Crystal & Space group & Method & Remark & Formation energy [eV/atom] \\
\hline
intermetallic IrCu$_2$NiAl$_4$ & Pmm2 & PBE & doubtful: it includes the strain energy of another functional's geometry & -0.5 \\